Calculated properties

At the PET-MAD-S 1.6 (machine-learned potential) level, tetragonal LaPtAl₃ in I4mm, tetragonal (remark: without LO-TO splitting) shows a highest-frequency Γ mode without LO–TO splitting of 316 1/cm.